First-principles data

Formula & System & Method & Remark & Change in conduction band offset at the top electrode relative to the stoichiometric interface [eV] \\
\hline
zero-bias junction of w-Al0.67Sc0.33N(0001) with Ti-terminated TiN(111) on both sides & 8 cation planes thick, ordered alloy with zigzag chains of the rarer cation, rock-salt TiN strained to fit the film, single domain, with Si in place of all the outermost cations at its top interface, polarized away from the top interface & r2SCAN+rVV10 & not checked against measurements; the electrode is strained by up to 5.6%; an interface reacted; carriers spilled into the film in r2SCAN+rVV10, so barriers and fields reflect a pinned band edge, not the interface & -1.18 \\
a shorted capacitor of polar (Pca21) ZrO2 (111) between Ru(0001) electrodes & 6 cation planes thick, hcp Ru strained to fit the film, abrupt single-domain model, polarization counted from cubic fluorite, with 1/2 O removed for each outermost cation at its top interface, polarized toward the top interface & r2SCAN+rVV10 & not checked against measurements & -0.43 \\
a shorted capacitor of wurtzite AlN (0001) between Ti-ended TiN(111) electrodes & 8 cation planes thick, rock-salt TiN strained to fit the film, abrupt single-domain model, with 1/3 N removed for each outermost cation at its top interface, polarized toward the top interface & TASK on r2SCAN+rVV10 geometries & not checked against measurements; sensitive to spin; sensitive to spin in the reference capacitor & -0.64 \\
wurtzite AlN(0001) capacitor with short-circuited Pt(111) electrodes & 8 cation planes thick, fcc Pt strained to fit the film, abrupt single-domain model, with 1/3 N added for each outermost cation at its top interface, polarized toward the top interface & PBEsol on r2SCAN+rVV10 geometries & not checked against measurements; an electrode reconstructed; an electrode reconstructed in the reference capacitor & -0.39 \\
shorted FeCAP made of (001)-oriented Pca21 Hf0.5Zr0.5O2 and (100)-oriented, oxygen-terminated RuO2 electrodes & 8 cation planes thick, ordered alloy, rutile RuO2 strained to fit the film, abrupt single-domain model, polarization counted from cubic fluorite, with 1/2 O added for each outermost cation at its top interface, polarized toward the top interface & TASK on r2SCAN+rVV10 geometries & not checked against measurements; sensitive to spin in the reference capacitor; the reference film became distorted at an interface & 2.15 \\
shorted FeCAP made of (001)-oriented Pca21 ZrO2 and (111)-oriented, titanium-terminated TiN electrodes & 8 cation planes thick, rock-salt TiN strained to fit the film, abrupt single-domain model, polarization counted from cubic fluorite, with 1/2 O removed and 1/2 F added for each outermost cation at its top interface, polarized away from the top interface & LDA on r2SCAN+rVV10 geometries & not checked against measurements; a band edge is near the Fermi level in r2SCAN+rVV10, so carriers may spill into the film; electrons in the film probably pin an interface's barrier; a band edge is near the Fermi level in r2SCAN+rVV10, so carriers may spill into the film in the reference capacitor; electrons in the film probably pin an interface's barrier in the reference capacitor & -0.07 \\
wurtzite Al0.67Sc0.33N(0001) capacitor with short-circuited Mo(110) electrodes & 8 cation planes thick, ordered alloy with zigzag chains of the rarer cation, bcc Mo strained to fit the film, abrupt single-domain model, with Al in place of all the outermost cations at its top interface, polarized away from the top interface & TASK on r2SCAN+rVV10 geometries & not checked against measurements & -0.03 \\
a shorted capacitor of wurtzite AlN (0001) between Ru(0001) electrodes & 8 cation planes thick, hcp Ru strained to fit the film, abrupt single-domain model, with 1/3 H added for each outermost cation at its top interface, polarized away from the top interface & r2SCAN+rVV10 & not checked against measurements; sensitive to the k-mesh; sensitive to the k-mesh in the reference capacitor & 0.06 \\
metal-ferroelectric-metal stack of (111)-oriented Pca2_1 Hf0.5Zr0.5O2 and Pt(111) electrodes at zero bias & 6 cation planes thick, ordered alloy, fcc Pt strained to fit the film, abrupt single-domain model, polarization counted from cubic fluorite, with W in place of all the outermost cations and 1 O added for each outermost cation at its top interface, polarized away from the top interface & RPBE on r2SCAN+rVV10 geometries & not checked against measurements; an electrode reconstructed; sensitive to spin; the film became distorted at an interface; an electrode reconstructed in the reference capacitor & -0.14 \\
zero-bias MIM junction of FE Hf0.5Zr0.5O2(111) (Pca2_1) with Ru(0001) on both sides & 6 cation planes thick, ordered alloy, hcp Ru strained to fit the film, abrupt single-domain model, polarization counted from cubic fluorite, with Ge in place of all the outermost cations at its top interface, polarized away from the top interface & PBEsol on r2SCAN+rVV10 geometries & not checked against measurements & 0.58 \\
a shorted capacitor of tetragonal (P4mm) PbTiO3 (001) between RuO2-ended SrRuO3(001) electrodes & 17 cation planes thick, ending in PbO, cubic perovskite SrRuO3 strained to fit the film, abrupt single-domain model, with Ca in place of all the outermost cations at its top interface, polarized away from the top interface & r2SCAN+rVV10 & not checked against measurements; sensitive to spin; a band edge is near the Fermi level in r2SCAN+rVV10, so carriers may spill into the film; a band edge is near the Fermi level in r2SCAN+rVV10, so carriers may spill into the film in the reference capacitor & 0.18 \\
shorted BaTiO3-based FeCAP (P4mm phase, (001) orientation) with Pt(001) electrodes & BaO-terminated film, 17 cation planes, fcc Pt electrodes clamped to the film lattice, abrupt monodomain model, top interface with a full layer of La on the outermost cation sites, polarization pointing into the bottom interface & RPBE on r2SCAN+rVV10 geometries & not checked against measurements & 0.42 \\
a shorted capacitor of polar (Pca21) Hf0.5Zr0.5O2 (111) between Rh(111) electrodes & 6 cation planes thick, ordered alloy, fcc Rh strained to fit the film, abrupt single-domain model, polarization counted from cubic fluorite, with 1/2 O removed for each outermost cation at its top interface, polarized toward the top interface & TASK on r2SCAN+rVV10 geometries & not checked against measurements & -0.32 \\
shorted FeCAP made of (001)-oriented Pca21 Hf0.5Zr0.5O2 and (100)-oriented, oxygen-terminated IrO2 electrodes & 8 cation planes thick, ordered alloy, rutile IrO2 strained to fit the film, abrupt single-domain model, polarization counted from cubic fluorite, with 1 O removed for each outermost cation at its top interface, polarized toward the top interface & PBEsol on r2SCAN+rVV10 geometries & not checked against measurements; some inner layers became tetragonal or distorted; an electrode reconstructed; the reference film became distorted at an interface & -0.06 \\
shorted FeCAP made of (001)-oriented Pca21 Hf0.5Zr0.5O2 and (111)-oriented, titanium-terminated TiN electrodes & 8 cation planes thick, ordered alloy, rock-salt TiN strained to fit the film, single domain, polarization counted from cubic fluorite, with Al in place of all the outermost cations and 1/2 O removed for each outermost cation at its top interface, polarized toward the top interface & r2SCAN+rVV10 & not checked against measurements; an interface reacted; the reference film became distorted at an interface & 0.17 \\
a shorted capacitor of wurtzite Al0.67Sc0.33N (0001) between Ru(0001) electrodes & 8 cation planes thick, ordered alloy with zigzag chains of the rarer cation, hcp Ru strained to fit the film, abrupt single-domain model, with 2/3 N added for each outermost cation at its top interface, polarized away from the top interface & r2SCAN+rVV10 & not checked against measurements & 0.97 \\
zero-bias MIM junction of FE HfO2(001) (Pca2_1) with W(110) on both sides & 8 cation planes thick, bcc W strained to fit the film, abrupt single-domain model, polarization counted from cubic fluorite, with 1/2 N added for each outermost cation at its top interface, polarized away from the top interface & RPBE on r2SCAN+rVV10 geometries & not checked against measurements & 0.08 \\